Calculated properties

Q: What does sX-LDA give for CdZn2HgTe4 (space group I-4, no. 82)?
A: The theoretical smallest direct gap is 1.125 eV.

Task: estimate the hybrid DFT (HSE06) result for Sc6Bi2SbS3 (space group C2/m, no. 12) (remark: doubtful: it includes the strain energy of another functional's geometry).
Answer: energy of formation -1.42 eV per atom